clean Ru(0001), surface Ru atom (bonded to 9 Ru, and to Si of the adsorbate; 0.1 Å below the adsorbate-free surface's top heavy atom) beside reacted Si2Cl6 (split into ClSi (on Ru), 3 × Cl (on Ru) and Cl2Si (on Ru)), at a coverage of 0.99/nm² / PBEsol ΔSCF on r²SCAN+rVV10 geometries (remark: its lab check passed, but had no case like this; other products may be lower) / Ru 3d5/2 binding energy (referenced to the Fermi level, calibrated to one measured line): 279.59 eV / binding energy offset of the ruthenium 3d5/2 photoemission peak from the substrate's own peak: -0.40 eV